Calculated properties

compound	symmetry	case	theory	calculated largest energy gap near the Fermi level [eV]	calculated energy of the lowest unoccupied state relative to the highest occupied state [eV]
ZnCdMgO3	P3m1	neutral V(O) (next to 1 Cd and 3 Mg), periodic cell with 24 atoms	DFT-PBE	1.187	1.187